Simulation summary

MoCo5Pt6 in Immm; r²SCAN (remark: doubtful); magnetic moment: 0.85 μB/atom
C5H10N2NiO8 in P-1; BEEF-vdW; magnetic moment: 0.08 μB/atom
cubic KMnCl3, at 1 GPa; DFT-LDA; magnetic moment: 0.00 μB/atom
FeCo3Ni2 in Amm2; HISS; magnetic moment: 1.72 μB/atom
Ca2RuIrO6 in C2/m; r²SCAN+rVV10 (remark: doubtful: the run may have ended in a false, metastable or unconverged electronic or spin state); magnetic moment: 0.20 μB/atom
Co3CuInBi in P3m1; vdW-DF-cx; magnetic moment: 0.25 μB/atom
Ag4Ni5 in I4/mmm; DFT-LDA; magnetic moment: 0.27 μB/atom
Mn2Fe3Al4 in P-3m1, at 12 GPa; GGA-PBEsol; magnetic moment: 0.64 μB/atom
HfTiVTe6 in P3m1, +0.8% biaxial strain in the (0001) plane; DFT-LDA; magnetic moment: 0.14 μB/atom
Ca2CeAgS4 in P2/m; HSE; magnetic moment: 0.12 μB/atom
Cd2WVN4 in P-6m2; revTPSS; magnetic moment: 0.09 μB/atom
FePt4Zn in P4/mmm, -4.5% biaxial strain in the (001) plane; HSE; magnetic moment: 0.64 μB/atom
Mn4P3 in C2/m; HSE; magnetic moment: 1.86 μB/atom
HfVO4 in C2/m, +2.4% biaxial strain in the (001) plane; GGA-PBEsol; magnetic moment: 0.17 μB/atom
Ni5Mn2Sb in I4/mmm; r²SCAN+rVV10; magnetic moment: 0.00 μB/atom
V9Cr4 in R-3m, on the lattice of V9W4; r²SCAN (remark: doubtful); magnetic moment: 0.02 μB/atom
VCo2Pb in I4/mmm, on the lattice of VCo2Ge; GGA-PBEsol; magnetic moment: 0.56 μB/atom
Co5Ni3Pt2 in Amm2, +2.25% shear strain between [010] and [001]; GGA-PBEsol; magnetic moment: 1.13 μB/atom
BaCoNi3O8 in R-3m, on the lattice of CaCoNi3O8; r²SCAN; magnetic moment: 0.08 μB/atom
TiMnCo4 in F-43m; DFT-LDA; magnetic moment: 1.14 μB/atom
Mo4Rh8Co3Ni in Cm; r²SCAN; magnetic moment: 0.29 μB/atom
TiBrI2 in Ama2; r²SCAN+D3(BJ); magnetic moment: 0.25 μB/atom
CuCo7 in P-6m2; HISS; magnetic moment: 1.78 μB/atom
CsCrSO6 in P312; r²SCAN; magnetic moment: 0.11 μB/atom